DFT results

At the r2SCAN+rVV10 with HSE06 band edges level, Al₂O₃(100) (C2/m) deposited on CuAlO₂(101̄0) (P6₃/mmc) shows a valence-band edge of the film above that of the substrate of -1.78 eV and a conduction-band edge of the film above that of the substrate of 1.35 eV. According to r2SCAN+rVV10, the TiRu(100) (Pm3̄m)/Lu₂Ti₂O₇(100) (Fd3̄m) interface (remark: this method failed a lab check: work of separation) has a work of separation W_sep of 2.09 J/m². At the r2SCAN+rVV10 level, the NiO(100) (Fm3̄m)/TiO₂(100) (P4₂/mnm) interface shows a work of separation W_sep of 1.13 J/m², a minimum interfacial distance of 1.95 angstrom and an interface dipole potential of -1.52 eV. At the r2SCAN+rVV10 level, the Bi₂OS₂(001) (P4/nmm)/SiSe₂(110) (Ibam) interface shows a work of separation W_sep of 0.199 J/m², a minimum interfacial distance of 3.60 angstrom and an interface dipole potential of 0.0918 eV. At the r2SCAN+rVV10 with HSE06 band edges level, Au(111) on ZnTiO3(10−14) (ilmenite structure) shows an n-type SBH of 1.73 eV. At the r2SCAN+rVV10 level, the Zr(0001) (P6₃/mmc)/Sb₂Se₃(100) (Pnma) interface shows a minimum interfacial distance of 2.58 angstrom and an interface dipole potential of -0.250 eV. At the DFT-r2SCAN level, CaLa5Te8 in I-4 shows a crystal density of 6.37 g/cm3, a ΔE vs. competing phases of 23 meV/atom, an energy of cohesion of 4.71 eV/atom and a density of states at the Fermi energy of 0.59 per eV per atom. At the r2SCAN+rVV10 level, BiITe on WSSe shows an interlayer binding energy of 14.2 meV/Å^2, an interface spacing of 3.65 angstrom and an interface dipole energy of 0.00899 eV. According to r2SCAN+rVV10, Fm-3m TiN(100) on P21/m Pt6Si5(001) has a work of separation W_sep of 1.82 J/m², a minimum interfacial distance of 1.84 angstrom and a V_CPD of -2.21 eV. According to r2SCAN+rVV10, the GaSb(110) (F4̄3m)/ZnSnSb₂(110) (I4̄2d) interface has a work of separation W_sep of 1.31 J/m², a minimum interfacial distance of 2.62 angstrom and an interface dipole potential of -0.0108 eV. At the r2SCAN+rVV10 with HSE06 band edges level, a film of Hf(101̄1) (P6₃/mmc) on CuBSe₂(110) (I4̄2d) (remark: this method failed a lab check: a barrier's change between two metals on one substrate) shows an n-type SBH of 1.19 eV and a p-type SBH of 1.15 eV. According to r2SCAN+rVV10, hexagonal Ca₂NI in No. 194 has a magnetization M of 0.00 μB per atom. At the DFT-r2SCAN level, CoNb on amorphous SiO2 (remark: a learned potential made the glass) shows a Φ_m,eff of 3.87 eV, a vacuum work function of the separated metal slab of 3.86 eV and a work of separation W_sep without relaxation of 1.73 J/m². At the r2SCAN+rVV10 level, the NbSb₂(201̄) (C2/m)/TiN(100) (Fm3̄m) interface shows a work of separation W_sep of 1.23 J/m², a minimum interfacial distance of 2.85 angstrom and a V_CPD of 1.96 eV. At the r2SCAN+rVV10 level, the SrGa₄(101) (I4/mmm)/MoS₂(0001) (P6₃/mmc) interface shows a minimum interfacial distance of 2.96 angstrom and an interface dipole potential of -2.22 eV. According to HSE06+SOC, the interface of CdSe with Zn₀.₁₈₇₅Cd₀.₈₁₂₅S₀.₆₈₇₅Se₀.₃₁₂₅, pseudomorphic on Zn₀.₁₂₅Cd₀.₈₇₅Se(001) has a conduction-band edge of the second layer above that of the first layer of 0.188 eV, a valence-band edge of the first layer above that of the second layer of 0.209 eV, a calculated band gap of the first layer of 1.37 eV and a calculated band gap of the second layer of 1.77 eV. According to r2SCAN+rVV10, the Zr₃Te(110) (I4̄)/BiGaO₃(001) (Pcca) interface has a minimum interfacial distance of 1.95 angstrom and an interface dipole potential of -1.61 eV. At the DFT-HSE06 level, CaBi2Ta2O9 in Cmc21 shows a calculated band gap of 4.21 eV. According to r2SCAN+rVV10, the Ag(111) (Fm3̄m)/InAs(110) (F4̄3m) interface, coincidence cell 3 (remark: this method failed a lab check: work of separation) has a work of separation W_sep of 1.16 J/m². At the r2SCAN+rVV10 with HSE06 band edges level, AlN(101̄0) (P6₃mc) deposited on SnO₂(100) (P4₂/mnm) shows a valence-band edge of the film above that of the substrate of 0.514 eV and a conduction-band edge of the film above that of the substrate of 3.30 eV. At the r2SCAN+rVV10 level, the Cu(100) (Fm3̄m)/Nb₃Te₄(101̄0) (P6₃/m) interface shows a work of separation W_sep of 1.61 J/m², a minimum interfacial distance of 2.59 angstrom and a V_CPD of 0.929 eV. According to r2SCAN+rVV10, the Cu₂GeS₃(010) (Cc)/KErS₂(101̄1) (R3̄m) interface has a work of separation W_sep of 0.467 J/m², a minimum interfacial distance of 2.27 angstrom and an interface dipole potential of 1.98 eV. At the r2SCAN+rVV10 with HSE06 band edges level, the interface between Au(111) and Ca-ended orthorhombic perovskite-structured CaSnO₃(010) shows an n-type SBH of 1.78 eV. At the r2SCAN+rVV10 with HSE06 band edges level, a film of TiAlN₂(001) (P4/mmm) [rock salt (100)] on InGaZnO₄(112̄0) (R3m) (remark: this method failed a lab check: a barrier's change between two metals on one substrate) shows an n-type SBH of -0.211 eV and a p-type SBH of 3.20 eV.